Calculated properties

crystal & space group & case & theory & WF [eV] \\
\hline
scandium palladium arsenide (ScPd₄As₂) & P4₂/mnm & (0 0 1) surface plane, 4.0 Å thin film & DFT (PBEsol) & 4.78 \\